Computed values

Formula, Space group, Theory, Remark, Result
Ba₂CrNpS₆, "C2/m, monoclinic", DFT-HSE06, -, computed Eg (direct) 0.86 eV
Li₃DyP₂, "P-3m1, trigonal", DFT-r2SCAN, 4f levels left out, computed Eg (direct) 1.44 eV
Au₂(SeO₃)₂(SeO₄), "Cmc2₁, orthorhombic", DFT-HSE06, -, computed Eg (direct) 2.81 eV; bandgap calculated with spin–orbit coupling (SOC) 2.78 eV; computed smallest same-k valence-to-conduction gap with SOC 2.90 eV
Na2LiZnCl5, Cmc21, DFT-HSE06, -, computed Eg (direct) 5.64 eV; bandgap calculated with spin–orbit coupling (SOC) 5.63 eV
C16H14O10, P-1, DFT-HSE06, -, computed Eg (direct) 3.62 eV; bandgap calculated with spin–orbit coupling (SOC) 3.34 eV
ZnIn₂TiO₆, "R3, rhombohedral", DFT-HSE06, -, computed Eg (direct) 4.20 eV; bandgap calculated with spin–orbit coupling (SOC) 4.00 eV
V₂Te₂O₇F₂, "P-1, triclinic", DFT-HSE06, -, computed Eg (direct) 3.69 eV; bandgap calculated with spin–orbit coupling (SOC) 3.56 eV
Rb₂BiNpSe₄, "P2/m, monoclinic", DFT-HSE06, -, computed Eg (direct) 1.93 eV
Li₄BiInO₆, "C2, monoclinic", DFT-HSE06, -, computed Eg (direct) 3.58 eV; bandgap calculated with spin–orbit coupling (SOC) 3.44 eV; computed smallest same-k valence-to-conduction gap with SOC 3.61 eV
K₂HgSnS₄, "C2, monoclinic", DFT-HSE06, -, computed Eg (direct) 3.05 eV; bandgap calculated with spin–orbit coupling (SOC) 2.74 eV; computed smallest same-k valence-to-conduction gap with SOC 3.05 eV
pentahydrite (MgSO₄·5H₂O), -, DFT-HSE06, -, computed Eg (direct) 7.11 eV; bandgap calculated with spin–orbit coupling (SOC) 7.10 eV
Ga₂Po₅, "I4/m, tetragonal", DFT-HSE06, -, computed Eg (direct) 1.01 eV; bandgap calculated with spin–orbit coupling (SOC) 0.52 eV; computed smallest same-k valence-to-conduction gap with SOC 0.62 eV
GaTeSe₂, "P1, triclinic", DFT-HSE06, -, computed Eg (direct) 1.33 eV; bandgap calculated with spin–orbit coupling (SOC) 1.17 eV; computed smallest same-k valence-to-conduction gap with SOC 1.33 eV
Cs₂KGaH₆, "Fm-3m, cubic", DFT-r2SCAN, -, computed Eg (direct) 2.78 eV
Pm₅Re₂O₁₂, "C2/m, monoclinic", DFT-r2SCAN, 4f levels left out, computed Eg (direct) 0.32 eV; bandgap calculated with spin–orbit coupling (SOC) 0.23 eV
Rb₃Hg₂Cl₂F₅, "I4/mmm, tetragonal", DFT-r2SCAN, -, computed Eg (direct) 3.10 eV; bandgap calculated with spin–orbit coupling (SOC) 1.86 eV